mBJ predicts that YZnPO [R-3m, No. 166] has a calculated Eg^dir − Eg (mBJ) of 0.16 eV.